Crystal & Space group & lab value & Theory & Optical birefringence & n \\
\hline
SnGe3Se4 & R3 & - & B3LYP, of the electrons alone, at long wavelengths & 0.086 & 2.951 \\
La$_2$InN$_3$ (lanthanum indium nitride) & No. 15 & - & r²SCANh, of the electrons alone, at long wavelengths & 0.201 & 2.698 \\
wolframite-type scandium tantalate & - & - & r²SCAN, of the electrons alone, at long wavelengths & 0.099 & 2.159 \\
scandium carbodiimide & No. 167 & - & r²SCAN, of the electrons alone, at long wavelengths & 0.712 & 2.079 \\
iron vanadate & No. 63 & - & HSE06, on the structure from r²SCAN+U, of the electrons alone, at long wavelengths & 0.056 & 2.177 \\
zinc silicate & No. 227 & Zn2SiO4 (willemite): refractive index = 1.691 (natural mineral); Zn2SiO4 (willemite, R-3): size of the birefringence = 0.03 (at 589 nm) & r²SCAN, of the electrons alone, at long wavelengths & 0.000 & 1.911 \\
ScMg3Al5C6 & Cm & - & r²SCANh, of the electrons alone, at long wavelengths & 0.300 & 2.853 \\
Li2TiS3 & C2/m & - & r²SCAN, of the electrons alone, at long wavelengths & 0.684 & 3.012 \\
LiCaMgAlS4 & Pc & - & r²SCAN, of the electrons alone, at long wavelengths & 0.028 & 1.958 \\
AgIrS2 & R-3m & - & HSE06, of the electrons alone, at long wavelengths & 0.153 & 2.972 \\
LuO$_4$N & No. 82 & - & r²SCANh, of the electrons alone, at long wavelengths & 0.022 & 1.494 \\
TaTiO$_3$N & No. 4 & - & r²SCANh, of the electrons alone, at long wavelengths & 0.223 & 2.601 \\
ordered Ga$_{0.5}$Al$_{0.5}$N & No. 156 & - & B3LYP, of the electrons alone, at long wavelengths & 0.028 & 2.140 \\
AcAlN$_2$ (actinium aluminum nitride) & No. 19 & - & r²SCAN, of the electrons alone, at long wavelengths & 0.115 & 2.493 \\
strontium aluminate & No. 5 & SrAl2O4 (P21): refractive index = 1.663 (at 589 nm, greatest principal value) & r²SCAN, of the electrons alone, at long wavelengths & 0.020 & 1.659 \\
V2O5 & P4/n & V2O5 (Pmmn): refractive index = 2.42 & r²SCAN+U, of the electrons alone, at long wavelengths & 0.487 & 2.304 \\
PbTi$_3$O$_7$ (lead titanium oxide) & No. 11 & - & HSE06, of the electrons alone, at long wavelengths & 0.075 & 2.313 \\
Sb3O3(BO3) & P63/m & - & HSE06, of the electrons alone, at long wavelengths & 0.221 & 1.708 \\
rhombohedral sodium niobate & No. 161 & - & r²SCAN, of the electrons alone, at long wavelengths & 0.080 & 2.185 \\
tetragonal BiAl2S4 & No. 126 & - & r²SCAN, of the electrons alone, at long wavelengths & 0.131 & 2.391 \\
TiSnF$_6$ (titanium tin fluoride) & No. 1 & - & r²SCAN, of the electrons alone, at long wavelengths & 0.080 & 1.707 \\
Hf$_2$CN$_4$ & No. 164 & - & r²SCAN, of the electrons alone, at long wavelengths & 0.334 & 2.438 \\
YAgO$_2$ (yttrium silver oxide) & No. 166 & - & r²SCANh, of the electrons alone, at long wavelengths & 0.058 & 2.082 \\
MgGe3Se4 & R3 & - & B3LYP, of the electrons alone, at long wavelengths & 0.116 & 2.966 \\